First-principles data

Compound  Space group  System  Theory  Remark  ω_max(Γ) [1/cm]
cubic ScCu4In  F-43m, #216  +2.4% uniaxial strain along [001], other dimensions held  HSE06  without LO-TO splitting  279